DFT results

[r2SCAN on HSE06 geometries] wurtzite GaN (P63mc), B on Ga's site next to Mn on Ga's site, charge 0, spin 2, about C1 symmetry, nucleus: Ga with 4 N at 1.94 to 1.96 Å, 3.24 Å from the atom with the most spin (remark: the isotropic part lacks core polarization; in a test radical the isotropic part was over 25% off the all-electron value): isotropic hyperfine parameter a(⁶⁹Ga) = 17.7 MHz, dipolar hyperfine coupling T(⁶⁹Ga) (A∥ = A_iso + 2T) = 1.24 MHz